First-principles data

According to r2SCAN meta-GGA, AgCoP [F-43m] has a calculated density of 7.170 g/cm^3, an average nearest-neighbour interatomic distance of 2.459 angstrom, a unit cell dimension a of 5.680 angstrom and an Ag-site bond length averaged over the 4 nearest neighbours of 2.459 angstrom.
At the r2SCAN meta-GGA level, Ti3Sn [Pm-3m] (+1.6% biaxial strain in the (001) plane) shows a calculated density of 6.040 g/cm^3, an average nearest-neighbour interatomic distance of 2.924 angstrom, a minimum distance from Sn to its nearest neighbors of 2.924 angstrom, a d$_{max}$ from Sn to its first coordination shell of 2.985 angstrom and a strain component in the direction normal to (001) of -2.590 %. In the lab, unstrained Ti3Sn (P63/mmc) shows a density of 6 g/cm³.
According to r2SCAN meta-GGA, KO$_{3}$Cl phase II has a calculated density of 2.558 g/cm^3, an average nearest-neighbour interatomic distance of 1.769 angstrom, a unit cell dimension a of 5.748 angstrom and a K-site bond length averaged over the 19 nearest neighbours of 3.324 angstrom. Experimentally, KO3Cl (P21/m) has a density of 2.34 g/cm³ (290 K).
At the r2SCAN meta-GGA level, Mg2HgN2 [I4/mmm] shows a calculated density of 7.122 g/cm^3, an average nearest-neighbour interatomic distance of 2.108 angstrom, a unit cell dimension a of 3.137 angstrom and a length of lattice vector c of 13.13 angstrom.
According to r2SCAN meta-GGA, Ti$_{8}$CuAgZn$_{2}$ [I4/mmm] has a calculated density of 5.879 g/cm^3, an average nearest-neighbour interatomic distance of 2.773 angstrom, a unit cell dimension a of 4.201 angstrom, a length of lattice vector c of 21.93 angstrom, an average distance between Ag and its 12 nearest neighbours of 2.859 angstrom and an average distance between Cu and its 12 nearest neighbours of 2.859 angstrom.
At the HSE06 hybrid DFT level, CsK2Co3Se6 [C2/m] shows a calculated density of 5.391 g/cm^3, an average nearest-neighbour interatomic distance of 2.638 angstrom, a unit cell dimension a of 6.384 angstrom, a b of 11.06 angstrom, a length of lattice vector c of 7.816 angstrom and a conventional unit cell angle β of 105.8 °.
At the r2SCAN meta-GGA level, Sc6InYN8 [R3m] shows a calculated density of 5.092 g/cm^3, an average nearest-neighbour interatomic distance of 2.273 angstrom, a unit cell dimension a of 3.237 angstrom, a length of lattice vector c of 63.13 angstrom and an Y-site bond length averaged over the 6 nearest neighbours of 2.370 angstrom.
According to r2SCAN meta-GGA, Cd$_{3}$N$_{2}$ [P-3m1] has a calculated density of 8.018 g/cm^3, an average nearest-neighbour interatomic distance of 2.323 angstrom, a unit cell dimension a of 3.684 angstrom, a length of lattice vector c of 6.436 angstrom and a mean radius of the first coordination shell around the cadmium site of 2.413 angstrom. When Cd3N2 (Ia-3) is measured, the density is 7.67 g/cm³.
At the HSE06 hybrid DFT level, In$_{3}$GaS$_{4}$ [Cmcm] shows a calculated density of 4.183 g/cm^3, an average nearest-neighbour interatomic distance of 2.487 angstrom, a unit cell dimension a of 12.09 angstrom, a b of 6.331 angstrom, a length of lattice vector c of 11.25 angstrom and a S-site bond length averaged over the 2 nearest neighbours of 2.389 angstrom.
According to r2SCAN meta-GGA, CaAgZn$_{2}$ [R-3m] has a calculated density of 5.429 g/cm^3, an average nearest-neighbour interatomic distance of 2.719 angstrom, a unit cell dimension a of 4.439 angstrom, a length of lattice vector c of 14.99 angstrom and a Ca-site bond length averaged over the 8 nearest neighbours of 3.181 angstrom.
According to r2SCAN meta-GGA, ZnO [P42/mnm] has a calculated density of 5.439 g/cm^3, an average nearest-neighbour interatomic distance of 1.943 angstrom, a unit cell dimension a of 5.530 angstrom, a length of lattice vector c of 3.250 angstrom and a Zn-site bond length averaged over the 4 nearest neighbours of 1.977 angstrom. In experiments on ZnO (P63mc), the density is 5.61 g/cm³ (bulk).
At the r2SCAN meta-GGA level, Hf$_{2}$Bi [I4/mmm] shows a calculated density of 13.28 g/cm^3, an average nearest-neighbour interatomic distance of 3.009 angstrom, a unit cell dimension a of 4.318 angstrom, a length of lattice vector c of 15.19 angstrom and a mean radius of the first coordination shell around the hafnium site of 3.119 angstrom.